DFT results

| crystal | space group | method | result | lab value |
|---|---|---|---|---|
| SrB₂Se₂S₂ | Cc, no. 9 | r²SCAN | ρ_calc 3.25 g/cm^3; E_compound − E_competing phases 2 meV/atom; cohesive energy Ec 4.56 eV/atom | - |
| NiAs-type BaO | - | r2SCAN+rVV10 | ρ_calc 6.30 g/cm^3; E_compound − E_competing phases 9 meV/atom; cohesive energy Ec 5.36 eV/atom | BaO (Fm-3m): density 5.992 g/cm³, cohesive energy 5.15 eV per atom (from formation heats) |
| Rb₂CuSbCl₆ | Fm3̄m, no. 225 | r2SCAN+rVV10 | ρ_calc 3.54 g/cm^3; E_compound − E_competing phases 19 meV/atom; cohesive energy Ec 3.16 eV/atom | - |
| pyrochlore Sm₂Ti₂O₇ | - | r²SCAN | ρ_calc 6.31 g/cm^3 | - |
| Rb2Ge2Si2O7 | P-3m1 | r2SCAN+rVV10 | ρ_calc 4.00 g/cm^3; E_compound − E_competing phases -21 meV/atom; cohesive energy Ec 5.43 eV/atom | - |
| Ge₄HBr₃·2H₂O | P1, no. 1 | r2SCAN+rVV10 | ρ_calc 3.62 g/cm^3; E_compound − E_competing phases 66 meV/atom; cohesive energy Ec 3.31 eV/atom | - |
| TaV₄C₅ | I4/m, no. 87 | r²SCAN | ρ_calc 7.83 g/cm^3; E_compound − E_competing phases 88 meV/atom; cohesive energy Ec 7.01 eV/atom; density of states at the Fermi energy 0.54 per eV per atom | - |
| MoIr | P4/mmm, no. 123 | r²SCAN | ρ_calc 16.22 g/cm^3; E_compound − E_competing phases 23 meV/atom; cohesive energy Ec 6.68 eV/atom; density of states at the Fermi energy 0.46 per eV per atom | - |
| LiAu₅ | Cmmm, no. 65 | r²SCAN | ρ_calc 16.38 g/cm^3; E_compound − E_competing phases -3 meV/atom; cohesive energy Ec 3.36 eV/atom; density of states at the Fermi energy 0.25 per eV per atom | - |
| NbTeI | C2/m, no. 12 | r2SCAN+rVV10 | ρ_calc 6.60 g/cm^3; cohesive energy Ec 4.19 eV/atom; density of states at the Fermi energy 0.342 per eV per atom | - |
| HBr phase III | Cmc2₁, no. 36 | r²SCAN | ρ_calc 2.82 g/cm^3; E_compound − E_competing phases -195 meV/atom; cohesive energy Ec 2.11 eV/atom | HBr (cubic, Fm-3m): density 2.78 g/cm³ (100 K) |
| SmSF | P4/nmm, no. 129 | r²SCAN | ρ_calc 6.47 g/cm^3; E_compound − E_competing phases -47 meV/atom | density 6.49 g/cm³ (tetragonal PbFCl type, X-ray density) |
| Th₂BeSiB₂ | Imm2, no. 44 | r²SCAN | ρ_calc 8.82 g/cm^3; cohesive energy Ec 5.94 eV/atom; density of states at the Fermi energy 0.149 per eV per atom | - |
| Y₄N₂S₃ | C2/m, no. 12 | r²SCAN | ρ_calc 4.17 g/cm^3; E_compound − E_competing phases -22 meV/atom; cohesive energy Ec 6.12 eV/atom | - |
| LiSrAl3N4 | P-1 | r²SCAN | ρ_calc 3.72 g/cm^3; E_compound − E_competing phases -16 meV/atom; cohesive energy Ec 5.07 eV/atom | density 3.67 g/cm³ (Eu2+-activated phosphor) |
| Pb₃As₂ | R3̄m, no. 166 | r2SCAN+rVV10 | ρ_calc 8.94 g/cm^3; cohesive energy Ec 3.19 eV/atom; density of states at the Fermi energy 0.167 per eV per atom | - |
| Na3POS3 | Cmc21 | r²SCAN | ρ_calc 2.17 g/cm^3; E_compound − E_competing phases -11 meV/atom; cohesive energy Ec 3.70 eV/atom | - |
| YbRu₂Si₂ | I4/mmm, no. 139 | r²SCAN | ρ_calc 8.66 g/cm^3; E_compound − E_competing phases -129 meV/atom; cohesive energy Ec 5.66 eV/atom; density of states at the Fermi energy 1.16 per eV per atom | - |
| CsZr₃RuSb₃ | P6₃/m, no. 176 | r2SCAN+rVV10 | ρ_calc 5.67 g/cm^3; E_compound − E_competing phases 279 meV/atom; cohesive energy Ec 4.71 eV/atom; density of states at the Fermi energy 0.32 per eV per atom | - |
| TiSnO₄ | Pc, no. 7 | r²SCAN | ρ_calc 5.64 g/cm^3; E_compound − E_competing phases 27 meV/atom; cohesive energy Ec 5.79 eV/atom | - |
| In₆Te₂Se₇ | Cm, no. 8 | r2SCAN+rVV10 | ρ_calc 5.74 g/cm^3; E_compound − E_competing phases 9 meV/atom; cohesive energy Ec 3.26 eV/atom | - |
| KTeF₅ | Pbcm, no. 57 | r²SCAN | ρ_calc 3.58 g/cm^3; E_compound − E_competing phases -42 meV/atom; cohesive energy Ec 3.65 eV/atom | density 3.55 g/cm³ (pycnometry in perfluorotetralin) |
| NaSnP | P6₃mc, no. 186 | r2SCAN+rVV10 | ρ_calc 3.80 g/cm^3; E_compound − E_competing phases -40 meV/atom; cohesive energy Ec 3.11 eV/atom | - |
| Hg₂IF₃ | P3m1, no. 156 | r2SCAN+D4 | ρ_calc 8.21 g/cm^3; density of states at the Fermi energy 0.09 per eV per atom | - |
| 2H-LiNbS₂ | - | r2SCAN+D3 | ρ_calc 4.40 g/cm^3; E_compound − E_competing phases -71 meV/atom | - |
| LiSbP₂Se₆ | R3̄, no. 148 | r²SCAN | ρ_calc 4.19 g/cm^3; E_compound − E_competing phases -22 meV/atom; cohesive energy Ec 3.02 eV/atom | - |
| Pd₂CdZn | P4/mmm, no. 123 | r²SCAN | ρ_calc 10.46 g/cm^3; E_compound − E_competing phases 51 meV/atom; cohesive energy Ec 3.17 eV/atom; density of states at the Fermi energy 0.21 per eV per atom | - |
| ThPtSb | F4̄3m, no. 216 | r²SCAN | ρ_calc 11.51 g/cm^3; E_compound − E_competing phases 183 meV/atom; cohesive energy Ec 5.82 eV/atom; density of states at the Fermi energy 1.21 per eV per atom | - |
| Ti₂W | P3̄m1, no. 164 | r²SCAN | ρ_calc 9.47 g/cm^3; E_compound − E_competing phases 46 meV/atom; cohesive energy Ec 5.77 eV/atom; density of states at the Fermi energy 1.02 per eV per atom | - |
| moncheite (PtTe₂) | - | r2SCAN+rVV10 | ρ_calc 9.97 g/cm^3; E_compound − E_competing phases -80 meV/atom; cohesive energy Ec 4.14 eV/atom; density of states at the Fermi energy 0.40 per eV per atom | density 10.16 g/cm³ (moncheite) |
| ZnSnF₆ | R3̄, no. 148 | r²SCAN | ρ_calc 4.66 g/cm^3; E_compound − E_competing phases -78 meV/atom; cohesive energy Ec 3.94 eV/atom | - |
| Li2AlSi | F-43m | r²SCAN | ρ_calc 1.92 g/cm^3; E_compound − E_competing phases 213 meV/atom; cohesive energy Ec 2.90 eV/atom; density of states at the Fermi energy 0.57 per eV per atom | - |